Simulation summary

Formula	Space group	System	Functional	Theoretical bandgap [eV]	experimental value
Sr2Ge2Si	Cmcm	-	r2SCAN	0.00	-
YCuTeS	P3m1	-	r2SCAN+rVV10	1.13	-
CaReO3	Pnma	-	HSE06	2.52	-
Hf2Sn4Ta2O13	P1	-	r2SCAN	1.75	-
MgTe	F-43m	-	HSE06+D3	3.49	band gap = 3.4 eV (zincblende, direct, low temperature)
Al3C	P-3m1	-	r2SCAN	0.00	-
Mn3P2	R32	-	r2SCAN	0.20	-
Na2MnFe2(PO4)3	C2/c	-	r2SCAN+U	0.52	-
K15Zr8ClO24	P1	start: r²SCAN	GW (G₀W₀@r2SCAN)	5.28	-
Na4Li7Cu3SnTe9	C222_1	-	HSEsol	1.05	-
CoO(OH)	R3m	no spin	r2SCAN+U	2.69	-
Rb2YSbSe2S2	R-3m	-	DD-r2SCANH with spin-orbit coupling	1.69	-
CsPaSe3	P63/mmc	-	HSEsol	1.43	-
Ba4Sr2Sn3Tc3O18	P4/mbm	-	HSE06	2.12	-
Ti6MnSn2	P-62m	-	r2SCAN	0.00	-
Th2ZrNbSb2	Immm	-	PBEsol	0.00	-
Ni2Rh2O5	C2/m	-	r2SCAN+U	1.22	-
GaSnSb	P6_3/mmc	-	r2SCAN+rVV10	0.00	-
NaBaTaReO6	P6_3mc	-	HSE06	2.01	-
V3Mn4Ga	P4/mmm	-	r2SCAN	0.00	-
Rb2YSbS4	R-3m	-	HSE06	1.63	-
Li3HTeO5	P-1	-	DD-RSH-CAM with spin-orbit coupling	6.90	-
V2MoO8	C2/m	-	HSE06	0.82	-
Y3S5	P2_1/c	-	r2SCAN+rVV10	0.00	-